Computed values

| Compound | Symmetry | Theory | Mean distance from Hf to its 8 nearest neighbours [Å] |
|---|---|---|---|
| In3Zn3Co3ZrHf2 | Imm2, orthorhombic | r²SCAN | 2.735 |
| Fe3Ru3ZrHf2Si3 | Imm2, orthorhombic | HSE06 | 2.607 |